Calculated properties

ωB97X-D3(BJ) (ωB97X-V for some structures) run on gas-phase oxidative addition Ru(PhEt) + PH3 → RuH(PhEt)(PH2), PhEt: ethylbenzene finished: S(products) − S(reactants) at 298 K and 1 bar = -167.0 J/(mol K), reaction zero-point energy change ΔE_ZPE = 11.8 kJ mol⁻¹
PBEsol on r2SCAN geometries run on niobium nitride Nb4N3 in I4/mmm, substitutional Na on the Nb site (Na_Nb), lowest-energy inequivalent site, rich limits bounded by the elemental phases or spontaneous vacancy formation, competing compounds not considered (remark: not checked against measurements) finished: solution energy of Na under Nb-rich conditions, relative to bulk Na = 1.81 eV, solution energy of Na under N-rich conditions, relative to bulk Na = -0.23 eV